Simulation summary

At the TASK level, an C atom in an interstitial position near the boundary between nitrided SiO<sub>2</sub> and 4H-SiC polar faces (5.9 Å into the 4H-SiC from interface 1, the Si face, (0001), of 4H-SiC against nitrided SiO2, bonded to 1 C + 2 Si at charge +2, bonded to 1 C + 3 Si at charge -2) (remark: one site in one model; the same calculation in HSE06 missed its lab check) shows a thermodynamic transition level ε(+2/+1) relative to the 4H-SiC valence band maximum of 0.80 eV and a thermodynamic transition level ε(+1/0) relative to the 4H-SiC valence band maximum of 1.37 eV.